DFT results

According to DFT (LDA), cinnabar (mercury(II) sulfide) (P3_221) (2 GPa) has a conduction-band effective mass of 0.32 m_0. When HgS (zinc blende, F-43m) at ambient pressure is measured, the electron mass is 0.05 m_e.
According to DFT (LDA), Mg2Al2Se5 (P-3m1) has a calculated VBM–CBM gap of 1.10 eV.
According to HSE06+D3, Cu3Al2GaSe6 (C2) has a crystallographic density D_x of 5.073 g/cm^3, a mean nearest-neighbour (NN) spacing of 2.457 Å, an a-axis length of 12.62 Å, a b lattice parameter of 5.502 Å, a c-axis length of 7.908 Å and a cell angle beta (conventional cell) of 110.0 °.
According to DFT-PBEsol, Nb3Mo2Cu2 (R3m) (4.5 GPa) has an atomic volume of 15.2 Å³ per atom.
According to PET-OMAD-S (machine-learned potential), NbSe (P63/mmc) has an atomic volume of 17.1 Å³ per atom.
At the hybrid DFT (HSE06) level, Cu9Zn2Ge (P4/mmm) shows a calculated VBM–CBM gap of 0.00 eV.
At the DFT (r2SCAN) level, ScIrNiGa (P6_3mc) shows an atomic volume of 15.5 Å³ per atom.
According to r2SCAN+SOC, TiRh (Pmma) has an E_form of -0.82 eV/atom. Experiment gives TiRh (phase not stated) a formation enthalpy of -143 kJ/mol (calorimetry at 1400 K, high-temperature mixing calorimetry).
According to DFT-PBEsol, SrV2O5 (Pmmn) has an a-axis length of 3.682 Å, a b lattice parameter of 11.17 Å, a c-axis length of 5.064 Å, a crystallographic density D_x of 4.299 g/cm^3 and a mean nearest-neighbour (NN) spacing of 1.858 Å.
At the rev-vdW-DF2+SOC level, Mo3VS8 (P-6m2) shows a magnetic moment per atom of 0.06 μ_B/atom.
According to DFT (LDA), ScHfIrCo (F-43m) (remark: without LO-TO splitting) has a highest optical phonon frequency at Γ of 258 cm^-1.
According to DFT-PBEsol, CsKWBr6 (F-43m) has a Hill shear modulus of 7.06 GPa, a VRH Young's modulus of 18.14 GPa, an elastic constant C11 of 20.68 GPa, an elastic constant C12 of 10.78 GPa, an elastic constant C44 of 8.95 GPa and a Poisson's ratio (Hill) of 0.285.
At the PET-OMat-S+D3(BJ) (machine-learned potential) level, SrPtBr6 (R-3m) shows an E_form of -1.20 eV/atom.
At the hybrid DFT (HSE06) level, Fe7InAl4 (P-3m1) shows a calculated VBM–CBM gap of 0.00 eV.
According to vdW-DF-cx, K2BaIrO5 (Immm) ((001) in-plane biaxial strain of +1%, no out-of-plane cell relaxation) has a DOS near E_F (about ±0.2 eV) of 0.811 states/eV per atom.
According to RPA@r2SCAN, Sn3Se2Te (P-3m1) (input structure in space group P3m1) has an E_form of -0.36 eV/atom.